Calculated properties

Q: What does DFT-HSE06 give for an O vacancy near the interface of amorphous Al2O3 on bixbyite In2O3(001) (4.1 Å into the amorphous Al2O3 from interface 2, at a site bonded to 3 Al) (remark: one site in one model; shallow levels aren't counted; a nearby site is lower; a lower state of another sort isn't counted; a lower structure may be missing)?
A: The charge state stable throughout the bixbyite In2O3 bandgap is 2 e.